Calculated properties

1. GeSiO4 (C2221), (110) surface, 10.0 Å film: DFT (PBEsol) mean distance to the nearest neighbour 1.663 Å, distance between the film's outermost nuclei 6.519 Å, shortest distance between two atoms 1.623 Å
2. Mo₂S₃Te (P3m1, #156), Bi substituting for Te, sublattice concentration 1/4: rev-vdW-DF2 substitution energy 1.18 eV
3. Cd₆SSe₂Te₃ (Cm, #8): GLLB-SC calculated band gap 0.92 eV
4. CdMnCl₄ (P2/m, #10), 2D slab, 1 ML: rev-vdW-DF2 mean distance to the nearest neighbour 2.559 Å, height between the outermost atoms 2.889 Å, lattice constant a 3.744 Å, lattice constant b 6.522 Å
5. (111)-oriented vacancy-ordered double perovskite Cs₂TeCl₆ surface (Fm3̄m, #225), 12.5 Å thick film: r2SCAN meta-GGA electron affinity 3.26 eV
6. Ta₃NbV₂N₆ (P6̄, #174): DFT (PBE) density 10.48 g/cm³, mean distance to the nearest neighbour 2.060 Å, lattice constant a 5.146 Å, lattice constant c 5.673 Å, mean distance from Nb to its 6 nearest neighbours 2.130 Å, mean distance from V to its 6 nearest neighbours 2.125 Å
7. Ta (Im-3m), (111) surface, 3.8 Å film: DFT-LDA surface energy 3.04 J/m2; vs lab value: Ta (Im-3m): mean surface energy 2.5 J/m² (solid-vapor, at the melting point)
8. Ir₃Te₄Se₄ (P1̄, #2), S substituting for Se (3-fold site), sublattice concentration 1/12: DFT (PBEsol) lattice constant a 6.080 Å, lattice constant b 6.133 Å, lattice constant c 6.272 Å, mean distance from the doped site to its 3 nearest neighbours 2.453 Å, change in volume per atom -0.473 %
9. beta-Nb₃Br₈, 2D slab, 2-layer slab: DFT-LDA ionization energy 4.76 eV
10. Ga₃Al₃PAs₅ (P3m1, #156), Te substituting for As (site 5 of 5), sublattice concentration 1/20: DFT-LDA lattice constant a 3.984 Å, lattice constant c 19.38 Å, mean distance from the doped site to its 4 nearest neighbours 2.650 Å, change in volume per atom 1.377 %
11. Co₂PdNi (Pmmm, #47): DFT (PBEsol) net magnetic moment 1.13 μB/atom
12. SiGe (Imm2), (010) surface, 12.9 Å film, hydrogen-capped: SCAN electron affinity 3.89 eV
13. Sc₂O₂S (P6₃/mmc, #194), Ti substituting for Sc, 25% Ti doping: WC net spin moment of the cell 0.952 μB, largest spin moment on one atom 1.045 μB
14. wurtzite MgO (P6₃mc, #186), neutral Mg self-interstitial, 36-atom host supercell: PBE0 calculated widest gap near the Fermi level 4.386 eV, calculated gap between filled and empty levels 0.000 eV; vs lab value: undoped MgO (rocksalt, Fm-3m): band gap 7.5 eV (approximate value)
15. (110)-oriented AgCuAl₂ surface (P4mm, #99), 6.0 Å thick film: DFT-LDA work function 4.60 eV
16. MgZnF₄ (I4₁md, #109): vdW-DF-cx (remark: doubtful) hole mass (harmonic mean over directions) 2.916 m_e
17. KNaSbNbO₆ (F4̄3m, #216): r2SCAN meta-GGA (remark: doubtful: it includes the strain energy of another functional's geometry) energy of mixing from K2SbNbO6 and Na2SbNbO6 in the Fm-3m structure 2.801 meV/atom
18. (101̄0)-oriented NiAs-type PtSb surface (P6₃/mmc, #194), 7.3 Å thick film: DFT (PBE) work function 4.56 eV
19. WMoSe₂Te₂ (P3m1, #156), neutral W-on-Se antisite (next to 3 Mo), 24-atom host supercell: r2SCAN+rVV10 calculated widest gap near the Fermi level 0.384 eV, calculated gap between filled and empty levels 0.000 eV
20. (010)-oriented RuNiSi₂ surface (Pmn2₁, #31), 16.4 Å thick film: LAK work function 4.60 eV
21. (110)-oriented FeNi₃B₂ surface (Fmm2, #42), 7.3 Å thick film: DFT (PBE) density of states within about 0.2 eV of the Fermi level 0.848 states/eV per atom, spin polarisation near the Fermi level -41.34 %, largest spin moment on one atom 2.644 μB
22. Cs₂NO₈I (I4̄m2, #119): MACE-MPA-0 (machine-learned potential) volume 22.7 Å³/atom
23. Mg4ZnO5 (C2/m), Ag substituting for Mg (site 1 of 2), 1 in 12: r2SCAN meta-GGA lattice constant a 9.927 Å, lattice constant b 2.985 Å, lattice constant c 7.368 Å, mean distance from the doped site to its 6 nearest neighbours 2.251 Å, change in volume per atom 2.743 %
24. (001)-oriented B20 MnSi surface (P2₁3, #198), 8.9 Å thick film: DFT-LDA net magnetic moment 0.67 μB/atom
25. W₃MoS₂Se₆ (P3m1, #156), neutral Mo-on-W antisite (site 3 of 3), 36-atom host supercell: PBE+D3(BJ) mean outward shift of the defect site's first shell of neighbours -0.001 Å, largest shift of a host atom 0.005 Å
26. Sb₄PTe₅, 2D slab, middle impurity pair: DFT (PBE) lattice constant a 8.375 Å, height between the outermost atoms 7.612 Å, shortest distance between the two P atoms 6.186 Å
27. (001)-oriented rock salt LuS surface (Fm3̄m, #225), 15.9 Å thick film: SevenNet-l3i5 (machine-learned potential) surface energy 0.52 J/m2
28. (010)-oriented Ag₃O₄ surface (P2₁/c, #14), 9.2 Å thick film: DFT (PBEsol) work function 6.14 eV
29. LaYO3 (P3m1), (11-20) surface, 3.8 Å film: BLYP (remark: doubtful: it includes the strain energy of another functional's geometry) surface energy 0.80 J/m2
30. Ga2AsP (Cm), (010) surface, 5.9 Å film: DFT-LDA calculated band gap 0.86 eV; vs lab value: bulk GaP0.5As0.5 (alloy, F-43m): band gap 2.05 eV
31. Co₃Pt₂Ni₂ (I4/mmm, #139): DFT-LDA (remark: doubtful: it includes the strain energy of another functional's geometry) formation energy 0.04 eV/atom
32. Li4SiO4 (Cmcm): LAK volume 9.0 Å³/atom